Simulation summary

compound & symmetry & functional & 400–700 nm absorption cross section per volume of a sphere in water in the small-particle limit [μm²/μm³] & 700–1350 nm absorption cross section per volume of a sphere in water in the small-particle limit [μm²/μm³] \\
\hline
intermetallic Sc3RhAl2 & P4/mmm, #123 & DFT-r2SCAN & 16 & 4.4 \\